Simulation summary

* α-cristobalite SiO$_{2}$(101) with a single-silanol density of 4.9 nm⁻², band of the bend of OH bonded to Si (the higher in wavenumber of 2 such; one mode per cell) at the reacting site before the step Hf-O-H* + SiMe3(NMe2) → Hf-O-SiMe3* + HNMe2 (earlier: HfCl4 binds at O-H and loses Cl as HCl, then H2O replaces the grafted group's Cl with OH, releasing HCl (three times)), A$_{cell}$ = 1.6 nm²: rev-vdW-DF2 (remark: not checked against measurements) integrated IR absorption intensity per cell, polarised along the surface normal 29 km/mol
* gaseous CrCp(NH2), name: amido(cyclopentadienyl)chromium: CCSD(T)//ωB97X-D3(BJ) (remark: not checked against measurements) vertical IE 6.88 eV, adiabatic IP 6.53 eV, adiabatic electron affinity (AEA) 0.23 eV, E(neutral) − E(anion) at the anion's equilibrium geometry 1.16 eV
* cubic Y2O3 in Ia-3, Ca on Y's site next to Si on Y's site, charge -1, spin 1/2, on the Y site with 6 O at a mean 2.28 Å and the Y site with 6 O at a mean 2.28 Å, about C1 symmetry, nucleus: O with 4 Y at 2.23 to 2.30 Å, 4.25 Å from the atom with the most spin: PBEsol on HSE06 geometries (remark: this charge is never the stable one) isotropic hyperfine parameter a for ¹⁷O -15.9 MHz, anisotropic ¹⁷O hyperfine coupling constant b (A∥ = a + 2b) -3.10 MHz, ¹⁷O C$_{Q}$ -0.99 MHz, local spin population from Voronoi analysis 0.061 electrons
* amorphous mixed oxide of indium, gallium and zinc in the atomic proportions 1:3:6, Zn atom (bonded to 4 O; 3.08 Å from the defect) at interstitial H (charge -1; as H on metal; nearest metals Zn at 1.7 Å, Ga at 1.7 Å, Zn at 2.5 Å, Zn at 2.9 Å and Zn at 3.1 Å): HSE06 on r2SCAN geometries (remark: such values missed their lab check; a learned potential made the glass; usually not the lowest form at this charge) ⁶⁷Zn quadrupole coupling constant (C_Q) -7.4 MHz
* monoclinic HfO$_{2}$ in #14, nitrogen–titanium complex (N$_\text{i}$–Ti$_\text{Hf}$), M$_{tot}$ = 0 μ_B at q = +1, M$_{tot}$ = 1 μ_B at q = 0, metastable state at q = +1: DD-r2SCAN (remark: a lower electronic state was found; one charge is never the lowest (negative U); the host also self-traps holes; such values missed their lab check) vertical emission energy for recombination of a valence band hole with the defect in charge state 0 0.73 eV, vertical valence-band-to-defect transition energy, initial charge +1 3.37 eV
* F on O's site in amorphous Ga-Zn oxide (Ga:Zn = 2:1), at an O site originally bonded to Ga at 1.85 Å, Ga at 1.90 Å, Ga at 1.90 Å: HISS (remark: a learned potential made the glass; not checked against measurements; one site in one model) Fermi level, counted upwards from the conduction band minimum, at which the ion takes two electrons and parts into a neutral O vacancy and a distant ion (charge +1) -0.43 eV
* the gas-phase dissociation MgCp(OtBu)⁻ → MgCp + OtBu⁻: ωB97M-V//ωB97X-D3(BJ) (remark: not checked against measurements; the ion is at best metastable) fragmentation energy at 0 K 2.40 eV
* C in #227, vacancy–tin complex (V$_\text{C}$–Sn$_\text{C}$), charge -1, spin 1/2, about C2h symmetry, nucleus: C with 3 C at 1.51 Å and 1 Sn at 2.08 Å, 2.84 Å from the atom with the most spin, mean of 2 alike: HSE06 isotropic HFCC for ¹³C -10.1 MHz, ¹³C anisotropic hyperfine parameter b (A∥ = a + 2b) -1.01 MHz, local spin population from Voronoi analysis -0.010 electrons, s-orbital spin population in the atom's PAW sphere -0.001 electrons, p-projected spin magnetization within the atom's PAW sphere -0.006 electrons
* bare tetragonal SrTiO3(001), TiO2-ended, ordered monolayer of the phosphonic acid C6H7O3P (R-PO(OH)2 → RPO3H* + H*, R = phenyl, H* on a surface anion), 3.3 molecules per nm², 1 per cell: BEEF-vdW on rev-vdW-DF2 geometries (remark: not checked against measurements) SAM formation energy per molecule vs the unfunctionalized surface and gas-phase precursor (negative if exothermic) -2.90 eV
* wurtzite GaN in #186, fluorine–zinc complex (F$_\text{i}$–Zn$_\text{Ga}$), charge -1, spin 1/2, about Cs symmetry, nucleus: Ga with 4 N at 1.94 to 1.96 Å, 1.94 Å from the atom with the most spin, mean of 2 alike: r2SCAN on HSE06 geometries (remark: the isotropic part lacks core polarization; in a test radical the isotropic part was over 25% off the all-electron value) gallium-69 contact hyperfine constant -77.7 MHz, dipolar hyperfine coupling T(⁶⁹Ga) (A∥ = A$_{iso}$ + 2T) -2.33 MHz
* reaction WO2Cl2(g) + 3/2 Si2H6(g) → W(s) + SiCl2(g) + 2 SiO(g) + 9/2 H2(g): rev-vdW-DF2 (remark: this method missed its lab check, putting depositions too far uphill) electronic reaction energy ΔE$_{r}$ 3.03 eV, Gibbs free energy change at 200 °C for gaseous reactants and products each at 1 bar -0.17 eV, Gibbs free energy change at 300 °C for gaseous reactants and products each at 1 bar -0.77 eV, Gibbs free energy change at 400 °C for gaseous reactants and products each at 1 bar -1.38 eV
* Mo interstitial in a-Hf$_{2}$Si$_{2}$O$_{5}$N$_{2}$, total charge +1, E$_{F}$ halfway between the band edges, sample mean over cells with the metal at each cell's lowest-energy site: DD-PBE0 on r2SCAN geometries (remark: not checked against measurements; a learned potential made the glass) incorporation energy relative to an isolated Mo atom -2.66 eV
* amorphous In-Zn mixed oxide with a molar In-to-Zn ratio of 1:1, O atom (bonded to 2 In and 2 Zn; to 1 In and 2 Zn without the defect; 2.86 Å from the defect) at interstitial H (charge -1; as H on metal; nearest metals In at 1.8 Å, In at 1.9 Å, Zn at 2.9 Å, Zn at 3.0 Å and Zn at 3.2 Å): LAK on r2SCAN geometries (remark: such values missed their lab check; a learned potential made the glass; usually not the lowest form at this charge) electric quadrupole coupling constant C_Q of the O-17 nucleus -1.20 MHz
* breaking of the germanium-germanium bond in Ge(GeH$_{3}$)(OH)F-GeH$_{3}$ (a molecular model of germanium) by the OH⁻ ion in water, 3 additional explicit H₂O, etchant at 1 mol L⁻¹, associative reaction path: ωB97M-V/SMD//B3LYP-D4 (remark: this method missed its lab check; ωB97M-V's barriers for Ge and SiGe are far above those from measured etch rates) largest free energy barrier at 25 °C measured from the reactants or any preceding minimum 80.0 kJ mol⁻¹, base-10 logarithm of the per-bond Eyring rate in s⁻¹ at 25 °C and an etchant concentration of 1 mol L⁻¹ -1.2, common logarithm of the per-bond second-order rate constant k$_{2}$ in L mol⁻¹ s⁻¹ (Eyring theory, 25 °C, infinite dilution) 1.1
* Si2H6 adsorbed on Si-terminated CoSi2(111) precovered with 2.7 Me-amd per nm², 1.49 nm² cell, Me-amd: N,N'-dimethylacetamidinate: rev-vdW-DF2 (remark: the layer has a lower arrangement that the search missed) Bader charge on the adsorbate (net) -0.01 e, change in work function due to adsorption 0.23 eV, wavenumber of the stiffest harmonic adsorbate mode 2158 cm⁻¹
* hydroxylated α-Al2O3(1-102), with 4.1 terminal OH and 4.1 bridging OH per nm², etch step *Al + *OH + HF(g) + HF(g) → *Al-F + HF(g) + H2O(g) (HF turning OH into H2O, with a second HF as the proton's relay), 1.22 nm² cell: r2SCAN+rVV10 (remark: the saddle covers only a later part of the step; so low a frequency is only rough) lower limit on the imaginary-mode frequency ν$_{i}$ at the saddle point 170 cm⁻¹
* MgAl$_{2}$O$_{4}$ spinel in #227, antimony replacing aluminum: DD-RSH-CAM (remark: a charge may not be stable; the host's gap may be too wide) (2-/3-) triple acceptor level above the valence band 8.16 eV, (2-/3-) triple acceptor level below the conduction band 1.07 eV, (3-/4-) transition level above the valence band 8.28 eV, (3-/4-) transition level below the conduction band 0.96 eV
* unmodified nickel (111), ordered monolayer of the phosphonic acid C11H25O4P (R-PO(OH)2 → RPO3H* + ½ H2, R = 11-hydroxyundecyl): r2SCAN+rVV10 on rev-vdW-DF2 geometries (remark: not checked against measurements; a small difference, which magnifies errors) reaction energy per additional molecule as coverage goes from 3.21 to 3.85 nm⁻² (negative if favourable) -3.1 eV, reaction energy per additional molecule as coverage goes from 3.85 to 4.81 nm⁻² (negative if favourable) -2.7 eV
* regular Si–O bond, near-interface, SiO$_{2}$ on Al$_{0.25}$Ga$_{0.75}$N polar faces, 1.4 Å into the amorphous SiO2 from interface 2, the N face, (000-1), of Al0.25Ga0.75N against SiO2, total charge 0, reaction: Si-O + H2 → Si-H + H-O: r2SCAN + transition-state theory with a kT/h prefactor (remark: one path at one site in one model; the bonds that change differ from those named; the reactants have a lower arrangement; not checked against measurements) log10 of the forward rate constant (s⁻¹) from the ZPE-corrected barrier at 125 °C -25.5, log10 of the forward rate constant (s⁻¹) from the ZPE-corrected barrier at 400 °C -9.6
* Si2N2O in Cmc21, Cr on Si's site, charge +1, spin 1/2, about C1 symmetry, nucleus: Si with 1 O at 1.61 Å and 3 N at 1.71 to 1.77 Å, 3.02 Å from the atom with the most spin: HSE06 local spin population from Voronoi analysis 0.008 electrons, s-orbital spin population in the atom's PAW sphere 0.003 electrons, p-projected spin magnetization within the atom's PAW sphere 0.006 electrons, d-projected spin magnetization within the atom's PAW sphere 0.001 electrons
* gas-phase proton-transfer reaction MoI$_{4}$ + HCl → MoClI$_{3}$ + HI: transition-state theory with Eckart tunneling on CCSD(T)//ωB97X-D3(BJ) (remark: the same calculation in ωB97M-V missed its lab check on rates; part of the path wasn't followed, so the barrier may be higher; its basis overbinds saddles with such heavy atoms, so the barrier is probably too low) log10 k$_{HPL}$ at 100 °C (k in cm³/molecule/s) -19.9, log10 k$_{HPL}$ at 200 °C (k in cm³/molecule/s) -18.4, log10 k$_{HPL}$ at 300 °C (k in cm³/molecule/s) -17.3, log10 k$_{HPL}$ at 400 °C (k in cm³/molecule/s) -16.6
* bare β-Ga2O3(010), C atom (bonded to 3 H and C) of intact adsorbed EtSH, coverage 0.73 per nm²: r2SCAN+rVV10 (remark: the surface is metastable, as it has a lower form; at best metastable, as a reacted form is lower) shortest C-H bond distance 1.09 Å, longest C–H bond 1.10 Å, C-C bond distance 1.51 Å, height h above the top non-H atom of the adsorbate-free slab 2.2 Å
* bond cleavage in CHNH* yielding CH* and NH* on the Sc/Si-terminated (010) facet of ScSi (axes chosen so that c < a < b): rev-vdW-DF2 d$_{TS}$(C-N), breaking bond 2.15 Å, transition-state imaginary-mode wavenumber with immobile slab atoms, sign dropped 495 cm⁻¹, q$_{ads}$(TS), net Bader charge -2.28 e, ZPE(TS) − ZPE(reactant state) -0.10 eV
* amorphous mixed oxide of indium, gallium and zinc in the atomic proportions 5:1:3, Zn atom (bonded to 4 O; 2.95 Å from the defect) at interstitial H (charge -1; as a hydroxyl; nearest metals In at 2.3 Å, Zn at 2.5 Å, In at 2.5 Å, In at 2.7 Å and Zn at 3.0 Å): r²SCAN (remark: not checked against measurements; a learned potential made the glass; metals trap two of the electrons, and in HSE06 such forms are almost never as stable as charge +1; includes a lasting rearrangement of the glass; without the cell's charged background, about 0.2 eV higher per unit of positive charge; with the core hole its sign may differ) Zn 1s BE shift (initial state only) vs. mean Zn BE of the defect-free film -0.09 eV, initial-state Zn 1s core-level binding energy shift relative to the same atom in the defect-free structure 0.01 eV
* the aqueous cleavage of the Zr-O bond of Zr(OH)3-OSi(OH)3 (a cluster model of a silicate of Zr) by F⁻, 3 further explicit waters, etchant at 1 mol/L, a path on which the metal first binds the new group: ωB97M-V/C-PCM//B3LYP-D4 (remark: this method missed its lab check; includes the metal's uptake of water; the metal may hold too few waters; forms with a further bridge, which can be much lower, were left out) ΔG of the product complex vs. separated reactants (25 °C) -73.8 kJ mol⁻¹
* V_O near the Al$_{2}$O$_{3}$/InP(001) interface (In-terminated InP), 0.1 Å into the amorphous Al2O3 from interface 1, the upper cation-terminated (001) face of InP against Al2O3, at a site bonded to 1 Al + 2 In: r²SCAN (remark: one site in one model; includes a wider rearrangement of the stack; not converged with the cell's size; a lower structure may be missing; the same calculation in HSE06 missed its lab check) defect effective U parameter centered on charge state +1 -0.20 eV
* the reaction Ru(Me-amd)2(CO)2* + H* → Ru(Me-amd)(CO)2* + HMe-amd* on Ru/Si-terminated CsCl-type RuSi(110), HMe-amd: N,N'-dimethylacetamidine, Me-amd: N,N'-dimethylacetamidinate: optB88-vdW//rev-vdW-DF2 (remark: the same calculation in rev-vdW-DF2 missed its lab check; the saddle is only one stage's, and another may be higher; the barrier may be far too high, as the path may not begin at the reactant's lowest pose; DFT didn't follow the whole path) activation barrier with respect to the separately adsorbed reactants 0.66 eV
* H$_{2}$O adsorbate on Ir(211) precovered with ethylcyclopentadienyl at an areal density of 1.6 nm⁻², lateral cell area: 1.82 nm²: optB88-vdW//rev-vdW-DF2 (remark: the same calculation in rev-vdW-DF2 missed its lab check on clean surfaces) adsorption energy ΔE$_{ads}$ (exothermic negative) -0.63 eV
* the product complex of the gas-phase ligand exchange Rh(hfac)(CO)2 + AlCl3 → RhCl(CO)2 + Al(hfac)Cl2, singlet; hfac: hexafluoroacetylacetonate: ωB97X-D3(BJ) ΔS with respect to the free reactants at 298 K and 1 bar -170.4 J/(mol K), length of the extra rhodium-chlorine bond connecting the two reaction partners 2.38 Å, Mayer bond index of the additional Rh–Cl bond joining the two reactants 0.50, Hirshfeld fragment charge (first reactant) 0.12 e
* aqueous cleavage of the Si-Ge bond of Si(OH)-Ge at a corner of a ten-atom cage cut from silicon and capped with H, as on a (111) face, with Si elsewhere (a cluster model of SiGe) by HF2⁻, 3 additional explicit H₂O, etchant at 1 mol L⁻¹, associative reaction path: ωB97M-V/SMD//B3LYP-D4 (remark: this method missed its lab check; no saddle was found, so a constrained structure stands in for it) G(TS2) − G(separated reactants) for the Si–Ge bond-breaking step at 25 °C 50.4 kJ mol⁻¹
* bulk InF3 in R-3c, etch reaction InF3(s) + 3 Hacnac(g) → In(acnac)3(g) + 3 HF(g) (acnac = 4-iminopent-2-en-2-olate): RPBE//r2SCAN+rVV10 (remark: only r2SCAN+rVV10 has a lab check's verdict) net reaction energy per atom removed 1.80 eV
* the reaction Pt(CH3)2(Cp)* → Pt(CH3)2* + (Cp)* on Si-terminated PtSi(011) (axes b < a < c): harmonic transition-state theory on RPBE//rev-vdW-DF2 (remark: the barrier may be too low, as DFT didn't follow the whole path) base-10 logarithm of the forward reaction rate constant in s⁻¹ at 200 °C 10.4, base-10 logarithm of the forward reaction rate constant in s⁻¹ at 300 °C 10.9, base-10 logarithm of the forward reaction rate constant in s⁻¹ at 400 °C 11.2